Formula; Space group; experiment; Theory; Calculated electronic band gap [eV]
Th2CeO6; P-3m1; -; HSE06; 3.54
HfScCS; P-3m1; -; r2SCAN; 0.00
InMnF6; P-1; -; HSE06; 3.20
Cu3RhY3; C2/m; -; r2SCAN; 0.00
CoHgKCl6; C2; -; HSE06; 2.32
AuPtZr; I4mm; -; r2SCAN; 0.00
Li4YSbO6; C2; -; r2SCAN; 4.17
AgIn2Te3At; Cm; -; HSE06; 1.10
CoY2; Pnma; -; r2SCAN; 0.00
Sr2OBr2; Ibam; -; HSE06; 4.78
BeRb2GeO4; Fddd; -; HSE06; 5.41
CeRb3P2Se8; P21/c; -; HSE06; 2.37
Y5Rh2O12; C2/m; -; HSE06; 0.79
C16H10Fe4O12S4; P-1; -; r2SCAN+rVV10; 2.42
CuK6Si2O8; P-1; -; HSE06; 3.80
Al2O3; P21/c; Al2O3 (hR10, R-3c): band gap = 8.7 eV (ceramic, >99% purity); HSE06; 6.37